Calculations on rocksalt RbF [Fm-3m] (at 2 GPa) with GW (G₀W₀@PBE) yield a calculated minimum direct band gap of 9.373 eV. As measured, RbF (rock salt, Fm-3m) at ambient pressure has a band gap of 10.3 eV (mostly low-temperature values).

With HSE06@PBE, we obtain for BeHgS2 [R3m] (+1.2% uniaxial strain along [0001]) a calculated minimum direct band gap of 1.752 eV.

Calculations on GaP [F-43m] (on the lattice of GaAs) with HSE06@PBE yield a calculated minimum direct band gap of 1.658 eV. In the lab, unstrained GaP (F-43m) shows a smallest direct gap of 2.9 eV (0 K).

With PBEsol0, we obtain for alpha-GeTe [R3m] a calculated minimum direct band gap of 1.634 eV.